Computed values

Q: What does DFT (r2SCAN) give for Ca2InSi (P21/m)?
A: The C44 is 38.6 GPa, the C55 is 22.5 GPa, the C66 is 36.7 GPa, the C15 is -7.7 GPa, the C25 is 0.3 GPa and the C35 is 3.2 GPa.

Task: estimate the DFT (r2SCAN) result for orthorhombic PuAc2LiS5 (Cmc21, No. 36).
Answer: Bader partial charge averaged over Li sites 0.88 e, Bader partial charge averaged over Ac sites 2.08 e, Bader partial charge averaged over Pu sites 1.81 e and Bader partial charge averaged over S sites -1.37 e

Q: What does DFT (r2SCAN) give for Y2In3Ga2 (Cmmm)?
A: The intensity reflection coefficient at 450 nm is 60 %, the intensity reflection coefficient at 550 nm is 62 %, the intensity reflection coefficient at 633 nm is 66 % and the intensity reflection coefficient at 650 nm is 66 %.

Q: What does DFT (r2SCAN) give for tetragonal ZnRh2La2 (P4/mbm, No. 127)?
A: The g(E_F) is 0.63 per eV per atom.

Q: What does DFT (r2SCAN) give for Fe2PtCu (Pmmn)?
A: The volume is 13 A^3/atom.

Task: estimate the r²SCAN+U result for rhombohedral PaCoF6 (R-3, No. 148).
Answer: distance to the convex hull 77 meV atom⁻¹, calculated density 5.18 g/cc and formation energy with SOC -3.436 eV per atom

Task: estimate the DFT (r2SCAN) result for Mg8AuZn2 (Immm).
Answer: intensity reflection coefficient at 450 nm 79 %, intensity reflection coefficient at 550 nm 79 %, intensity reflection coefficient at 633 nm 77 % and intensity reflection coefficient at 650 nm 76 %

Task: estimate the DFT (r2SCAN) result for monoclinic Au8Cu2Pt (C2/m, No. 12).
Answer: imaginary part of the interband dielectric function at 3 eV 8.4 and imaginary part of the interband dielectric function at 5 eV 5.1

Task: estimate the DFT (r2SCAN) result for CaAu6Sn (P-1).
Answer: imaginary part of the interband dielectric function at 3 eV 7.3 and imaginary part of the interband dielectric function at 5 eV 5.4

Q: What does DFT (r2SCAN) give for orthorhombic Pd6Sr3Sb5 (Pmmn, No. 59)?
A: The plasma energy is 2.95 eV, the rms electron group velocity at E_F is 4.46 ×10⁵ m/s, the ρ_0λ product is 26.9 ×10⁻¹⁶ Ω m², the minimum plasma frequency is 1.67 eV, the maximum plasma energy ħω_p is 4.33 eV and the resistivity × MFP along the best axis is 13.2 ×10⁻¹⁶ Ω m².

Q: What does r²SCAN+rVV10 give for cubic ZrHfBa2Se6 (Fm-3m, No. 225)?
A: The NN Hf–Se separation is 2.60 Å, the NN Zr–Se separation is 2.62 Å and the NN Ba–Se separation is 3.69 Å.

Task: estimate the DFT (r2SCAN) result for orthorhombic Ga2Cu2PtLa (Cmmm, No. 65).
Answer: intensity reflection coefficient at 450 nm 42 %, intensity reflection coefficient at 550 nm 55 %, intensity reflection coefficient at 633 nm 58 % and intensity reflection coefficient at 650 nm 59 %